6-atom Nb nanocluster on the CH3-capped Si(111) surface, one CH3 per top Si atom, most stable structure located, not reacted with the substrate; PBEsol (remark: the same calculation in r2SCAN+rVV10 missed its lab check; an atom lies within the surface; may include a change of the surface itself; includes the cost of raising sunken adatoms to the surface; rests on an intact structure that is metastable against reacting with the surface); binding energy per atom against isolated adatoms (positive if bound) 0.58 eV; energy to detach one atom as an isolated adatom 1.77 eV